Computed values

DFT (PBEsol) predicts that Mg3GeO [Pm-3m] (remark: without LO-TO splitting) has a top zone-centre optical mode of 420 cm-1. DFT (r2SCAN) gives ordered Ga0.75Al0.25As0.5Sb0.5 [Pmm2, no. 25] (ε_biax = +0.8% in the (100) plane) (remark: without LO-TO splitting) a top zone-centre optical mode of 352 cm-1.